Simulation summary

With RPBE, we obtain for WAg (Cmmm) a formation energy of 0.68 eV atom⁻¹.
With PBE+D3(BJ), we obtain for a sheet of In4Se3S (remark: doubtful: it includes the strain energy of another functional's geometry) a formation energy of -0.45 eV atom⁻¹.
With GGA-PBE, we obtain for NiPtCu6 (Fm-3m) a formation energy of -0.05 eV atom⁻¹.
Calculations on MgGa2H8 (P-3m1) with GGA-PBEsol (remark: doubtful: it includes the strain energy of another functional's geometry) yield a formation energy of -0.01 eV atom⁻¹.